Formula, Symmetry, Theory, Result
CdPtTe2Cl2, P-3m1, DFT-HSE06, electron density-of-states effective mass (HSE06) 3.96 m0; HSE06 Fermi surface complexity factor for electrons 17.9; HSE06 conduction-band effective mass in the light-mass direction 0.40 m0; HSE06 conduction-band effective mass in the heavy-mass direction 7.28 m0; min[E_CB2(k) − E_CB1(k)] for k near the CBM (HSE06) 0.59 eV; assured n-type complexity factor calculated with the HSE06 hybrid functional 7.4
ZnAs2Cl2, R-3m, "HSE06 with spin-orbit coupling where it matters, at 300 K", electron density-of-states effective mass (HSE06) 2.17 m0
InSI, R3m, "HSE06 with spin-orbit coupling where it matters, at 300 K", electron density-of-states effective mass (HSE06) 0.90 m0
AlSi4C4N, Pmn21, "HSE06 with spin-orbit coupling where it matters, at 300 K", electron density-of-states effective mass (HSE06) 0.60 m0